Calculated properties

Formula  Theory  Remark  Segregation energy from its most stable site in bulk Rh (negative if bound) [eV]
Zr diffusion along the Σ5 (310)[001] symmetric tilt grain boundary in fcc Rh  PBEsol  the same calculation in r2SCAN missed its lab check; may depend on the cell's width  -1.01